[DFT-PBE] Pt2CdSn in P-6m2: density of states within about 0.2 eV of the Fermi level = 0.358 states/eV per atom, mean Fermi velocity = 7.957 10⁵ m/s, shear modulus (Hill average) = 26.56 GPa, Young's modulus (Hill average) = 73.94 GPa, elastic constant C11 = 126.7 GPa, elastic constant C12 = 106.7 GPa